Simulation summary

1. TaCuAl₂ (I4/mmm): WC density of states N(E) averaged over approximately EF ± 0.2 eV 1.122 states/eV per atom, Fermi-surface average of vF 2.703 10⁵ m/s
2. Sc₃AlN₄ (P4/mmm): HSEsol calculated lowest direct bandgap 1.084 eV
3. NbW₂MoSe₈ (Pmm2): GGA-PBE (remark: doubtful: it includes the strain energy of another functional's geometry) formation energy from the elements -0.64 eV per atom
4. TiMoSe4 (P-6m2), at 6 GPa: rev-vdW-DF2 cell parameter a 3.312 Å, lattice constant c 12.07 Å, ρ 6.660 g/cm3, average nearest-neighbor distance 2.520 Å, mean bond length between the Se site and its 3 nearest neighbours 2.520 Å